Task: estimate the DFT (r2SCAN) result for orthorhombic BiGa<sub>2</sub>OF<sub>7</sub> (Imm2).
Answer: Ga quadrupolar coupling magnitude 25.3 MHz, Ga NQR frequency ν<sub>NQR</sub> (highest line) 13.3 MHz, main component V<sub>zz</sub> of the EFG tensor at O -10.4 ×10²¹ V/m², asymmetry parameter of the electric field gradient at O 0.19, O quadrupolar coupling magnitude 6.42 MHz and O NQR frequency ν<sub>NQR</sub> (highest line) 1.91 MHz

Task: estimate the DFT (r2SCAN) result for tetragonal ZrTiZnAl (P4mm).
Answer: main component V<sub>zz</sub> of the EFG tensor at Al -2.32 ×10²¹ V/m², asymmetry parameter of the electric field gradient at Al 0.00, Al quadrupolar coupling magnitude 8.24 MHz and Al NQR frequency ν<sub>NQR</sub> (highest line) 2.47 MHz

Task: estimate the DFT (r2SCAN) result for LaPd4Al8 (I4/mmm).
Answer: hyperbolic spectral bandwidth Δ(ħω) 0.00 eV and interband ε<sub>2</sub> averaged over 800–2500 nm 33

Task: estimate the r²SCAN+U result for monoclinic Ba<sub>2</sub>AlMoO<sub>6</sub> (C2/m).
Answer: energy separation to the next valence band of the same spin 0.00 eV

Q: What does r²SCAN+rVV10 give for monoclinic Y<sub>4</sub>IrTe<sub>2</sub>Se (P2/m)?
A: The resistivity–mean free path product along the worst axis is 80.8 ×10⁻¹⁶ Ω m².

Q: What does DFT (r2SCAN) give for hexagonal Zr<sub>2</sub>Ti<sub>2</sub>GaC<sub>3</sub> (P6<sub>3</sub>/mmc)?
A: The bulk modulus B is 172 GPa.

Task: estimate the DFT (r2SCAN) result for Mg4Au5In (P4/mmm).
Answer: single-crystal elastic constant C11 104 GPa, single-crystal elastic constant C12 79.8 GPa, single-crystal elastic constant C13 80.2 GPa, single-crystal elastic constant C33 111 GPa and single-crystal elastic constant C66 44.8 GPa

Task: estimate the r²SCAN+rVV10 result for tetragonal CaSnSb<sub>2</sub> (I4/mcm).
Answer: computed energy band gap 0.00 eV

Task: estimate the DFT (r2SCAN) result for YZrCu2 (P4/mmm).
Answer: unscreened Drude plasma energy 3.69 eV, lowest bare plasma energy over all polarisations 2.74 eV, lowest plasmon frequency 12.80 eV, quasi-static Q<sub>LSPR</sub> (−ε<sub>1</sub>/ε<sub>2</sub>) at 633 nm 0.09, α<sub>s</sub> (opaque sample) 44 % and daylight transmittance of a 10 nm film 36 %

Task: estimate the r²SCAN+rVV10 result for triclinic C<sub>8</sub>H<sub>10</sub>ClN<sub>3</sub>O (P-1).
Answer: avg. Bader charge (C) 0.24 e, avg. Bader charge (H) 0.30 e, avg. Bader charge (O) -1.23 e, avg. Bader charge (N) -0.96 e and avg. Bader charge (Cl) -0.77 e

Task: estimate the r²SCAN+rVV10 shifted to the HSE06 gap result for monoclinic CaICl (C2/m).
Answer: long-wavelength refractive index 1.81, clamped-ion dielectric permittivity ε(∞) 3.28, n(589 nm) 1.85, zero-frequency electronic birefringence Δn(0) 0.025, refractive-index anisotropy at 589 nm 0.028 and V<sub>d</sub> 31

Task: estimate the r²SCAN shifted to the HSE06 gap result for cubic RaO (Fm-3m).
Answer: energy at which direct absorption first reaches 10 per micrometre 4.68 eV, 589 nm absorption coefficient due to k-conserving transitions 0.00 per μm and limiting efficiency of a 0.5-micrometre-thick solar cell based on the direct absorption spectrum 1.0 %